DFT results

r²SCAN predicts that Ba1 Ga1 in R-3m, rhombohedral (under uniaxial strain of -1.5% in the [11-20] direction) has a c of 27.60 Å, a theoretical density of 4.409 g/cc, a mean nearest-neighbor separation of 3.013 Å, a smallest first-neighbour distance of barium of 3.482 Å, a maximum first-shell bond length around barium of 3.521 Å and an average Poisson strain of 0.215 %.